Q: What does PET-OMat-S (machine-learned potential) give for MgNi4S6 (R-3)?
A: The frequency of the lowest Γ-point optical mode (negative values denote imaginary frequencies) is 109.3 1/cm.